Task: estimate the LDA result for a sheet of GaB3N2P2 (remark: doubtful).
Answer: electron affinity 3.9 eV

Task: estimate the vdW-DF2 result for a 2D sheet of ScGeBiTe<sub>4</sub> (+0.75% in-plane biaxial strain) (remark: doubtful).
Answer: electron affinity 5.4 eV

Q: What does SCAN give for a 2D sheet of HfSn<sub>2</sub>S<sub>6</sub> (+2.4% in-plane biaxial strain)?
A: The electron affinity is 5.7 eV.

Task: estimate the rSCAN result for a 2D sheet of BiOI (+1.5% in-plane biaxial strain).
Answer: electron affinity 5.0 eV

Q: What does PBE0@PBE give for a 2D sheet of InSe?
A: The electron affinity is 3.9 eV.

Q: What does GGA-PBEsol give for a sheet of Hf4ZrSe10 (+1.5% biaxial strain in its plane)?
A: The electron affinity is 5.0 eV.

Q: What does LDA give for a 2D sheet of CdCl<sub>2</sub>?
A: The electron affinity is 4.3 eV.

Q: What does HSE give for a sheet of ZrNI?
A: The electron affinity is 3.6 eV.

Task: estimate the LDA result for a 2D sheet of NbSe<sub>2</sub>Cl<sub>2</sub> (-2% in-plane uniaxial strain perpendicular to the shortest lattice vector).
Answer: electron affinity 4.3 eV

Q: What does rSCAN give for a 2D sheet of PbI<sub>2</sub> (+1% in-plane biaxial strain)?
A: The electron affinity is 4.0 eV.

Task: estimate the LDA result for a sheet of GeBiSbTe4 (+2.4% biaxial strain in its plane) (remark: doubtful).
Answer: electron affinity 5.4 eV

Task: estimate the r²SCAN result for a sheet of GeSb2Te4 (+2% uniaxial strain along a shortest lattice vector, other dimensions held) (remark: doubtful: the k-points may have missed a band edge, or a crossing of bands).
Answer: electron affinity 4.8 eV

Task: estimate the HSE result for a 2D sheet of Ge<sub>2</sub>Bi<sub>2</sub>Se<sub>5</sub> (+0.5% in-plane biaxial strain).
Answer: electron affinity 4.9 eV

Q: What does HSE12s give for a 2D sheet of GeSc<sub>2</sub>Se<sub>4</sub> (remark: doubtful)?
A: The electron affinity is 4.9 eV.

Task: estimate the mBEEF result for a 2D sheet of C<sub>3</sub>NH<sub>5</sub>Cl.
Answer: electron affinity 2.7 eV

Q: What does PBEsol+U give for a 2D sheet of PuCl<sub>3</sub>?
A: The electron affinity is 4.2 eV.

Q: What does LAK give for a sheet of CrOCl (-1% uniaxial strain in its plane, at right angles to a shortest lattice vector)?
A: The electron affinity is 4.8 eV.

Q: What does GGA-PBEsol give for a 2D sheet of Bi<sub>2</sub>Sb<sub>2</sub>STe<sub>5</sub>?
A: The electron affinity is 4.5 eV.

Task: estimate the LDA result for a 2D sheet of CoCrS<sub>2</sub>Br<sub>2</sub> (uniaxially strained by +2% along a shortest lattice vector, transverse dimensions unchanged).
Answer: electron affinity 5.7 eV

Q: What does LDA give for a 2D sheet of Sb<sub>2</sub>S<sub>3</sub> (uniaxially strained by +1.6% along a shortest lattice vector, transverse dimensions unchanged)?
A: The electron affinity is 4.5 eV.

Q: What does GGA-PBEsol give for a 2D sheet of As<sub>2</sub>Se<sub>3</sub>?
A: The electron affinity is 4.4 eV.

Task: estimate the GGA-PBEsol result for a 2D sheet of Sb<sub>4</sub>S<sub>3</sub>Se<sub>3</sub> (+1% in-plane biaxial strain) (remark: doubtful).
Answer: electron affinity 4.6 eV

Q: What does HSE give for a sheet of AgF (-2% biaxial strain in its plane)?
A: The electron affinity is 5.8 eV.

Q: What does LDA give for a two-dimensional structure of Sn3TeSeS4 (remark: doubtful)?
A: The electron affinity is 5.3 eV.